First-principles data

Calculations on the reaction O-H* + Ru(EtCp)2 → O-Ru(EtCp)* + EtCpH (Ru(EtCp)2 = bis(ethylcyclopentadienyl)ruthenium) at a full inhibitor layer of (dimethylamino)trimethylsilane (bound by SiMe3(NMe2) + H* → SiC3H9* + C2H7N; 3.1 per nm²), less one molecule per cell, on hydroxylated monoclinic HfO2(-111), with 2.3 terminal OH and 2.3 bridging OH per nm² (1.31 nm² cell, gas at 10 Pa) with transition-state theory on HSE06-D3(BJ)//r2SCAN+rVV10 (remark: not checked against measurements; the reference layer relaxed to a lower form; with estimated vibrations) yield a lg(r_net / s⁻¹) per site, competing pathways excluded, T = 150 °C of -23.5, a lg(r_net / s⁻¹) per site, competing pathways excluded, T = 250 °C of -19.3 and a lg(r_net / s⁻¹) per site, competing pathways excluded, T = 350 °C of -16.4. Calculations on the reaction [C4H7O2]* + Mo(CO)6 → [C4H7O2]Mo(CO)5* + CO at a full inhibitor layer of butanoic acid (bound by nPrCOOH → C4H7O2* + ½ H2; 5.6 per nm²) on clean TiN(100) surface (A = 1.78 nm², P = 10 Pa) with transition-state theory on rev-vdW-DF2//r2SCAN+rVV10 (remark: not checked against measurements; from a constrained structure, not a true saddle; the final products' energy is unknown; with estimated vibrations) yield a lg(r_net / s⁻¹) per site, competing pathways excluded, T = 150 °C of -74.1, a lg(r_net / s⁻¹) per site, competing pathways excluded, T = 250 °C of -60.3 and a lg(r_net / s⁻¹) per site, competing pathways excluded, T = 350 °C of -50.9. Calculations on the reaction Ru(tmm)(CO)3 → Ru(tmm)(CO)2* + CO* (Ru(tmm)(CO)3 = tricarbonyl(trimethylenemethane)ruthenium) at a full inhibitor layer of (dimethylamino)dimethyl(octyl)silane (bound by SiMe2(nOct)(NMe2) → SiC12H28N* + ½ H2; 1.3 per nm²), less one molecule per cell, on bare Cu(111) (1.48 nm² cell, gas at 10 Pa) with transition-state theory on optB88-vdW//r2SCAN+rVV10 (remark: not checked against measurements; the product can fall back, so it assumes a further step that takes 1 s; with estimated vibrations) yield a lg(r_net / s⁻¹) per site, competing pathways excluded, T = 150 °C of 1.0, a lg(r_net / s⁻¹) per site, competing pathways excluded, T = 250 °C of -1.5 and a lg(r_net / s⁻¹) per site, competing pathways excluded, T = 350 °C of -3.3. Calculations on the reaction Ru(tmm)(CO)3 → Ru(tmm)(CO)2* + CO (Ru(tmm)(CO)3 = tricarbonyl(trimethylenemethane)ruthenium) at a full inhibitor layer of (dimethylamino)dimethyl(3,3,3-trifluoropropyl)silane (bound by SiMe2(C2H4CF3)(NMe2) + H* → SiC5H10F3* + C2H7N; 2.1 per nm²), less one molecule per cell, on non-crystalline SiO2 with 4.1 surface OH groups per square nanometer (A = 1.45 nm², P = 10 Pa) with transition-state theory on HSE06-D3(BJ)//r2SCAN+rVV10 (remark: not checked against measurements; one patch of a glass that a learned potential made; the slab has a lower form; with estimated vibrations) yield a lg(r_net / s⁻¹) per site, competing pathways excluded, T = 150 °C of -15.8, a lg(r_net / s⁻¹) per site, competing pathways excluded, T = 250 °C of -13.1 and a lg(r_net / s⁻¹) per site, competing pathways excluded, T = 350 °C of -11.3.